Computed values

Crystal  Symmetry  Case  Method  Mean atomic volume [Å³/atom]
AlGa5N6  Cm, #8  ε_biax = -1.6% in the (001) plane  GGA-PBEsol  11.0